With GGA-PBEsol, we obtain for the Ge_C defect in 4H-silicon carbide (4H, hex. C lattice site, uncharged) an interatomic separation r(Ge-Si) for the 3 Si atoms closest to Ge of 2.16 Å, a spring constant along the Ge–Si axis for each of the 3 nearest Si atoms of 17.5 eV/Å², a 4th shortest Ge–Si interatomic distance of 2.19 Å and a bond-stretching force constant k between Ge and its 4th closest Si atom of 15.7 eV/Å².
Calculations on zinc-blende GeSi in F-43m (assuming an ordered atomic arrangement) with GGA-PBEsol yield an interatomic separation r(Ge-Si) for the 4 Si atoms closest to Ge of 2.41 Å and a spring constant along the Ge–Si axis for each of the 4 nearest Si atoms of 7.2 eV/Å².